According to optB88-vdW, NaHTe [P21/m, monoclinic] has a lowest ω_opt(Γ) (< 0 if imaginary) of -116.3 1/cm.